First-principles data

amorphous HfO2 with 6.7 OH per nm², reaction Hf(NO3)4 → Hf(NO3)3* + NO3* at a full inhibitor layer of (dimethylamino)trimethylsilane (bound by SiMe3(NMe2) + H* → SiC3H9* + C2H7N; 2.5 per nm²), 1.19 nm² cell, gas at 10 Pa | transition-state theory on HSE06-D3(BJ)//r2SCAN+rVV10 (remark: not checked against measurements; from a constrained structure, not a true saddle; one patch of a glass that a learned potential made; the product can fall back, so it assumes a further step that takes 1 s; the top may be a constrained point on the way into the layer; the top of the way in, as none of the reaction's own was located; with estimated vibrations) | log10 of the site-normalised net rate (s⁻¹) at 150 °C, parallel reactions not considered -7.6 | log10 of the site-normalised net rate (s⁻¹) at 250 °C, parallel reactions not considered -9.2 | log10 of the site-normalised net rate (s⁻¹) at 350 °C, parallel reactions not considered -10.3